compound & system & functional & remark & XPS chemical shift ΔE$_b$ of the O 1s level relative to its mean in the defect-free film [eV] \\
\hline
amorphous InGaZnO$_4$ cooled from the melt at 3 K/ps & O atom (of a hydroxyl; neighbours Zn at 2.01 Å (which has 4 O), Zn at 2.03 Å (4 O), In at 2.19 Å (6 O); H at 1.004 Å; 1.0 Å from the defect) at interstitial H (charge +1; as a hydroxyl; nearest metals Zn at 2.4 Å, Zn at 2.4 Å, In at 2.6 Å, Zn at 2.7 Å and In at 2.9 Å) & HSE06 ΔSCF on r2SCAN geometries & a learned potential made the glass; without the cell's charged background, about 0.2 eV higher per unit of positive charge & 1.21 \\